{"formula": "CO2 adsorbed on bare Si(100), with buckled dimers (p(2×2))", "case": "coverage 0.85 per nm², intact", "xc": "r2SCAN+rVV10", "adsorbate charge state from Bader charge analysis (net charge, electron gain negative) [e]": -1.43, "VL shift upon adsorption [eV]": 0.62}
{"formula": "Ru(10-15) with adsorbed COH", "xc": "rev-vdW-DF2", "sum of net atomic Bader charges over the adsorbate [e]": -0.52, "Δφ on adsorption at 1.35 nm² per adsorbate [eV]": -0.04, "ω_max of the adsorbate (harmonic) [cm⁻¹]": 3504}
{"formula": "O2 on OH/H-terminated Ge(100)-(2×1), one of each per dimer, with the OH groups all on one side of the dimer row", "case": "molecular adsorbate, areal density 0.78 nm⁻²", "xc": "r2SCAN+rVV10", "remark": "at best metastable, as a reacted form is lower in r2SCAN+rVV10; a bond of the surface opens", "adsorbate charge state from Bader charge analysis (net charge, electron gain negative) [e]": -1.29, "VL shift upon adsorption [eV]": 0.25, "absolute value of the Hirshfeld magnetic moment on the adsorbate [μ_B]": 0.00}
{"formula": "tricarbonyl(1,3-cyclohexadiene)ruthenium adsorbed on bare TiN(100)", "case": "molecular adsorbate, areal density 0.86 nm⁻²", "xc": "r2SCAN+rVV10", "adsorbate charge state from Bader charge analysis (net charge, electron gain negative) [e]": -1.12, "Φ(with adsorbate) − Φ(without adsorbate) [eV]": 0.28}
{"formula": "Mo(111) with adsorbed CH2N", "xc": "rev-vdW-DF2", "sum of net atomic Bader charges over the adsorbate [e]": -1.13, "Δφ on adsorption at 1.2 nm² per adsorbate [eV]": -0.10, "ω_max of the adsorbate (harmonic) [cm⁻¹]": 3020}
{"formula": "surface-bound CH2C on PtSi (011) in the b < a < c axis setting, Si-terminated", "xc": "rev-vdW-DF2", "remark": "the surface itself rearranges", "sum of net atomic Bader charges over the adsorbate [e]": -1.22, "Δφ on adsorption at 1.58 nm² per adsorbate [eV]": -0.25, "ω_max of the adsorbate (harmonic) [cm⁻¹]": 3093}
{"formula": "P2 adsorbate on Al3Ta(110), Al-terminated", "xc": "rev-vdW-DF2", "sum of net atomic Bader charges over the adsorbate [e]": -2.48, "Δφ on adsorption at 1.4 nm² per adsorbate [eV]": 0.26, "ω_max of the adsorbate (harmonic) [cm⁻¹]": 383}
{"formula": "AlMe2(OiPr) adsorbed on amorphous HfO2 with 6.7 OH per nm²", "case": "molecular adsorbate, areal density 0.84 nm⁻²", "xc": "r2SCAN+rVV10", "remark": "one small patch, and a learned potential made the glass", "adsorbate charge state from Bader charge analysis (net charge, electron gain negative) [e]": 0.06, "VL shift upon adsorption [eV]": 0.16}
{"formula": "adsorbed SOCl2 on amorphous SiO2 at an OH coverage of 4.1 groups per nm²", "case": "molecular adsorbate, areal density 0.69 nm⁻²", "xc": "r2SCAN+rVV10", "remark": "one small patch, and a learned potential made the glass; the surface is metastable, as it has a lower form", "adsorbate charge state from Bader charge analysis (net charge, electron gain negative) [e]": 0.01, "VL shift upon adsorption [eV]": 0.18}
{"formula": "SiH2Cl–TiSi2(131) adsorption system (Strukturbericht C54 substrate, Si/Ti termination, Miller indices in the a < b < c setting)", "xc": "rev-vdW-DF2", "sum of net atomic Bader charges over the adsorbate [e]": -0.49, "Δφ on adsorption at 1.11 nm² per adsorbate [eV]": 0.56, "ω_max of the adsorbate (harmonic) [cm⁻¹]": 1385}
{"formula": "Ir(CF3C(O)CC(CF3)O) adsorbate on the Ir(211) slab", "xc": "rev-vdW-DF2", "sum of net atomic Bader charges over the adsorbate [e]": -0.56, "Δφ on adsorption at 1.82 nm² per adsorbate [eV]": 0.14, "ω_max of the adsorbate (harmonic) [cm⁻¹]": 1410}
{"formula": "adsorbed SF6 on a bare β-Ga2O3 (010) surface", "case": "molecular adsorbate, areal density 0.73 nm⁻²", "xc": "r2SCAN+rVV10", "remark": "the surface is metastable, as it has a lower form", "adsorbate charge state from Bader charge analysis (net charge, electron gain negative) [e]": -0.01, "VL shift upon adsorption [eV]": -0.44}
{"formula": "additional Cl adatom on Rh(111) already carrying 7.0 Cl atoms/nm²", "case": "slab area 1.01 × 10⁻¹⁴ cm² per cell", "xc": "rev-vdW-DF2", "sum of net atomic Bader charges over the adsorbate [e]": -0.35, "change in surface work function after adsorption [eV]": 0.20, "ω_max of the adsorbate (harmonic) [cm⁻¹]": 249}
{"formula": "NF3 adsorbed on β-Si3N4(0001) with 6.0 NH2 and 6.0 NH per nm²", "case": "coverage 0.67 per nm², intact", "xc": "r2SCAN+rVV10", "adsorbate charge state from Bader charge analysis (net charge, electron gain negative) [e]": -0.04, "VL shift upon adsorption [eV]": 0.13}
{"formula": "H2O adsorbed on bare wurtzite ZnO(10-10)", "case": "coverage 0.75 per nm², intact", "xc": "r2SCAN+rVV10", "adsorbate charge state from Bader charge analysis (net charge, electron gain negative) [e]": 0.02, "VL shift upon adsorption [eV]": -0.33}
{"formula": "H2O adsorbed on hydroxylated MgO(111), with 13.1 bridging OH per nm²", "case": "coverage 1.09 per nm², intact", "xc": "r2SCAN+rVV10", "adsorbate charge state from Bader charge analysis (net charge, electron gain negative) [e]": -0.05, "VL shift upon adsorption [eV]": 0.47}